Computed values

Calculations on Ti7Sn3O20 [Cmmm] with r²SCAN yield a cell volume per atom of 10.9 Å3/atom.
Calculations on Cu2InGaS4 [I-42m, No. 121] with r²SCAN yield a cell volume per atom of 19.8 Å3/atom.